LiHgS in I4/mmm; r2SCAN, of the electrons alone, at long wavelengths; linear birefringence: 0.833
CsI3Sr in Pm-3m; DFT-r2SCAN; theoretical density: 3.76 g/cc; E_hull (compound itself excluded from the hull): 39 meV atom⁻¹; cohesive energy: 3.13 eV per atom; vs measured: CsI3Sr (Cmcm): density = 4.25 g/cm³ (single crystal, Eu-doped)